HSE06 gives a Cu-on-Ti substitution in rutile titanium dioxide (P42/mnm) (charge -2, spin 1/2, about C2h symmetry, nucleus: Cu with 6 O at 1.97 to 2.10 Å, part of the defect and with the most spin) (remark: not checked against measurements) a quadrupole coupling eQVzz/h of ⁶³Cu of -136 MHz and a field-gradient asymmetry η of 0.53.

HSE06 ΔSCF gives an O atom (bonded to 3 Al at 1.76 to 1.87 Å; 1.9 Å from the defect's centre; 3.9 Å into the amorphous Al2O3 from the interface at the Ga face (0001) of GaN) at an O vacancy (charge 0; 2.7 Å into the amorphous Al2O3 from the interface at the Ga face (0001) of GaN) in a stack of Al2O3 on GaN(0001) (remark: atoms' shifts narrowly missed their lab check; one small model of the interface; the glass has partly ordered) a core-level O 1s binding-energy shift (relative to the mean line inside the amorphous Al2O3 without the defect) of 0.08 eV.

harmonic transition-state theory on RPBE//rev-vdW-DF2 gives the reaction Al(MeCp)Cl* → AlCl* + (MeCp)* on Al/Sc-terminated Al3Sc(111) (remark: the saddle is mainly another motion than the bond's breaking) a log10 of the forward rate constant in s⁻¹ (200 °C) of 8.9, a log10 of the forward rate constant in s⁻¹ (300 °C) of 9.4, a log10 of the forward rate constant in s⁻¹ (400 °C) of 9.8 and a log10 of the backward rate constant in s⁻¹ (300 °C, per site at unit coverages) of 4.9.

r²SCAN+rVV10 predicts that the reaction C3H8(g) → CH(CH3)2* + H* (dissociative adsorption; CH(CH3)2 goes to the Al rest atom and H to the Al adatom) at an adatom and the nearest rest atom (bare Al and bare Al) on AlN (0001) surface, 2×2, Al adatoms, otherwise adsorbate-free (1.00 nm² supercell) has a length of the new C-Al bond in the product of 2.07 Å and a length of the new H-Al bond in the product of 1.74 Å.